DFT results

According to r²SCAN, In2IrMg6 (P-62m, #189) has a bare Drude plasma energy of 5.07 eV, a smallest principal value of unscreened ħω_p of 4.89 eV, a lowest plasmon energy of 11.74 eV, a quasi-static Q_LSPR (−ε1/ε2) at 633 nm of 0.61, a solar-weighted absorptance of an optically thick sample of 29 % and a visible transmittance T_vis at a film thickness of 10 nm of 20 %.

According to r²SCAN, Pt4ZrHf3 (Pm, #6) has a bare Drude plasma energy of 3.27 eV, a smallest principal value of unscreened ħω_p of 2.99 eV, a lowest plasmon energy of 13.83 eV, a solar-weighted absorptance of an optically thick sample of 48 %, a visible transmittance T_vis at a film thickness of 10 nm of 24 % and a hyperbolic spectral bandwidth Δ(ħω) of 0.00 eV.

According to r²SCAN, Zn7AgY2 (P-4m2, #115) has a bare Drude plasma energy of 6.00 eV, a smallest principal value of unscreened ħω_p of 5.61 eV, a lowest plasmon energy of 12.59 eV, a quasi-static Q_LSPR (−ε1/ε2) at 633 nm of 1.3, a solar-weighted absorptance of an optically thick sample of 29 % and a visible transmittance T_vis at a film thickness of 10 nm of 46 %.

At the r²SCAN level, IrRh2La3 (C2/m, #12) shows a bare Drude plasma energy of 3.05 eV, a smallest principal value of unscreened ħω_p of 2.98 eV, a lowest plasmon energy of 10.50 eV, a solar-weighted absorptance of an optically thick sample of 51 %, a visible transmittance T_vis at a film thickness of 10 nm of 25 % and a hyperbolic spectral bandwidth Δ(ħω) of 0.00 eV.